crystal  space group  case  method  remark  result
titanium trialuminide  I4/mmm  tI8 D0₂₂, shear loading on (001) toward [110], all other stresses relaxed  r2SCAN meta-GGA  -  frequency of the softest non-translational phonon mode in a small supercell under 14% shear strain (negative values denote imaginary modes) 3.14 THz; frequency of the softest non-translational phonon mode in a small supercell under 17.5% shear strain (negative values denote imaginary modes) 2.13 THz
vanadium trialuminide  I4/mmm  D0₂₂, uniaxial tension along [001], other stresses relaxed  r2SCAN meta-GGA  run without spin, though a magnetic state lies lower at the highest stress; past the first instability in r2SCAN  lowest normal-mode frequency of a small supercell at tensile strain ε = 17.5% (centre-of-mass translations omitted, negative for an unstable mode) 0.30 THz; lowest normal-mode frequency of a small supercell at tensile strain ε = 20% (centre-of-mass translations omitted, negative for an unstable mode) -2.49 THz
InAs  F-43m  in uniaxial strain normal to (100), lateral lattice held  r2SCAN meta-GGA  -  lowest normal-mode frequency of a small supercell at tensile strain ε = 30% (centre-of-mass translations omitted, negative for an unstable mode) 1.23 THz
zinc oxide  P6_3mc  wurtzite, uniaxial strain perpendicular to the (11-20) plane, in-plane lattice parameters fixed  r2SCAN meta-GGA  past the first instability in r2SCAN  lowest normal-mode frequency of a small supercell at tensile strain ε = 21% (centre-of-mass translations omitted, negative for an unstable mode) -0.85 THz
tantalum trialuminide  I4/mmm  D022, uniaxial [100] tension under a fixed hydrostatic pressure of 4 GPa, all other stress components relaxed, stress and strain taken as increments from the hydrostatic state  r2SCAN meta-GGA  past the first instability in r2SCAN  lowest normal-mode frequency of a small supercell at tensile strain ε = 13.8% (centre-of-mass translations omitted, negative for an unstable mode) -0.75 THz
GaSb  F-43m  under a constant hydrostatic tension of 2 GPa, in tension along [111], other stresses relaxed, stress and strain counted from the hydrostatic state  r2SCAN meta-GGA  -  lowest normal-mode frequency of a small supercell at tensile strain ε = 12.5% (centre-of-mass translations omitted, negative for an unstable mode) 1.66 THz
aluminum nitride  F-43m  [110] tensile deformation with full transverse and shear relaxation  r2SCAN meta-GGA  -  lowest normal-mode frequency of a small supercell at tensile strain ε = 17.5% (centre-of-mass translations omitted, negative for an unstable mode) 6.30 THz
RuAl  Pm-3m  in tension along [210], other stresses relaxed  r2SCAN meta-GGA  -  lowest normal-mode frequency of a small supercell at tensile strain ε = 15% (centre-of-mass translations omitted, negative for an unstable mode) 1.13 THz